Simulation summary

crystal, space group, theory, remark, enthalpy of mixing ΔH_mix from the Fm-3m end members PbS and SnS [meV atom⁻¹]
Sn3PbS4, Pm-3m, DFT-r2SCAN, doubtful: the cell and its end members may not have kept one structure, 6.619